adsorbate-free W (110) facet, surface W atom (bonded to 10 W, and to O of the adsorbate; level with the adsorbate-free surface's top heavy atom; one of 2 alike) beside reacted acetic acid (split into C2H4O (on W) and O (on W)), coverage 0.88 per nm²
functional: r2SCAN+rVV10
remark: other products may be lower
length of the shortest tungsten–tungsten bond: 2.67 Å
max. W-W bond distance: 3.18 Å
bond length between surface W and adsorbate O: 2.00 Å

Cu solute at the Σ7(321)[-111] STGB of fcc Ir, one solute atom per 0.83 nm²
functional: RPBE
remark: the same calculation in r2SCAN missed its lab check
energy change on moving the solute from a substitutional site in bulk Ir to the most stable segregation site: -0.15 eV